Simulation summary

- WSe$_{2}$, nanosheet: DFT (PBE) electron affinity 3.2 eV
- Ti$_{2}$VCN$_{2}$ [No. 164]: DFT (PBE) (remark: doubtful) lattice constant a 2.994 Å, lattice constant c 7.323 Å
- NbHfTe$_{4}$ [No. 187]: rev-vdW-DF2 density of states within about 0.4 eV of the Fermi level 0.642 states/eV per atom
- SnBiSbTe$_{4}$ [No. 160], nanosheet, 1 layer: optB88-vdW (remark: doubtful) ionization energy 5.3 eV
- Hg8SSeTe6 [Pmm2]: r2SCAN meta-GGA formation energy -0.2 eV/atom
- BaSrNb$_{2}$O$_{6}$ [No. 123], neutral v$_{\mathrm{Nb}}$, 30-atom cell: DFT (PBEsol) mean outward shift of the defect site's first shell of neighbours 0.162 Å, largest shift of a host atom 0.333 Å
- CdHgSSe [P3m1]: PET-OMat-S (machine-learned potential) volume 28 Å³/atom
- Cd$_{6}$SSe$_{5}$ [No. 156], As$_{\mathrm{Se}}$ (site 3 of 5), 1 in 15: PET-MAD-S 1.6+D3(BJ) (machine-learned potential) substitution energy 2.0 eV
- TaNbAsP [No. 7]: DFT (PBE) theoretical band gap 0.0 eV
- HfZr$_{2}$N$_{4}$ [No. 122]: DFT (PBEsol) density 6.416 g/cm³, mean distance to the nearest neighbour 2.047 Å, lattice constant a 7.604 Å, lattice constant c 7.464 Å, mean distance from Hf to its 4 nearest neighbours 2.042 Å, mean distance from Zr to its 4 nearest neighbours 2.064 Å
- HfPtS$_{4}$ [No. 10], nanosheet, 1 layer: HSE06 hybrid DFT (remark: doubtful: the cell's symmetry or starting geometry may have kept it from a lower structure) electron affinity 4.9 eV
- TaMoC$_{2}$ [No. 44], (100) surface, 5.9 Å film: r2SCAN meta-GGA work function 4.1 eV